DFT results

titanium (space group P6_3/mmc), La on Ti's site at the top of the slip by 1/3[-12-10] on (10-10) by r²SCAN (remark: this method probably overstates the magnetism) => magnetic moment of the lanthanum atom on the lattice site closest to the fault 0.02 Bohr magnetons, m_La away from the fault (bulk-like site) 0.00 Bohr magnetons